Task: estimate the RPBE result for Mo impurity at the coincidence-matched Ru(0001)/Ta(110) (bcc) heterointerface (one impurity atom per 0.76 nm², near-coincidence match of 6:5 surface cells, in-plane rotation 19.5°, misfit accommodated by straining the tantalum 0.2% and -1.8%) (remark: the same calculation in r2SCAN missed its lab check; an idealized interface, with no sites tried inside the Ta; the conductor would break within itself first).
Answer: solute-induced change in the work of separation per solute atom in the Rice-Wang model, solute on the Ta side after fracture (negative = embrittling) 1.38 eV

Task: estimate the rev-vdW-DF2 result for the reaction cyclo[C(CH3)CH2CH2CH2CH2CH]* → cyclo[C(CH3)CH2CH2CH2CHCH]* + H* on Mo(110).
Answer: d(C–H) at the transition state for the bond being cleaved 1.52 Å, transition-state imaginary-mode wavenumber with immobile slab atoms, sign dropped 869 cm⁻¹, net charge on the adsorbate at the saddle point (Bader partitioning) -0.83 e and ΔE_ZPE‡ for the forward reaction -0.13 eV

Q: What does ωB97M-V/SMD//B3LYP-D4 with no outer waters give for the [FeCl(OH)(H₂O)₄] species in an aqueous medium (six-coordinate octahedral, quintet spin state)?
A: The HOMO level is -8.173 eV, the lowest virtual orbital energy ε_L (possibly a diffuse state) is 0.509 eV, the solvation free energy (continuum model) is -159.5 kJ mol⁻¹ and the μ is 5.94 D.

Task: estimate the PBEsol result for C atom adsorption on the (0001) surface of Ru (ruthenium) (space group P6₃/mmc, No. 194) (hcp-site C halfway across the terrace, with 3 C–Ru bonds to terrace atoms, one C for every 8.1 Å of step, close-packed, square-faceted A step on unreconstructed vicinal (011̄9) with alternating A and B steps an average of 10.5 Å apart) (remark: converged only to about 0.04 eV).
Answer: ΔΦ relative to the clean surface 0.06 eV